First-principles data

Formula & Symmetry & Case & Theory & Remark & Energy of substitution [eV] \\
\hline
RhMg2Sr & R3m, No. 160 & Cd_Mg (site 1 of 2), sublattice concentration 1/16 & PBEsol & - & -0.26 \\
RaCa2Sb2 & P-3m1 & S substituting for Sb, 1 in 12 & PBEsol & - & -0.98 \\
AgMg2GeTe4 & I-42m, No. 121 & Sb_Ge, sublattice concentration 1/5 & LDA & doubtful: it includes the strain energy of another functional's geometry & 0.25 \\
TeO3 & - & Cl_O in a sheet, sublattice concentration 1/24 & HSE06 & doubtful: it includes the strain energy of another functional's geometry & 2.39 \\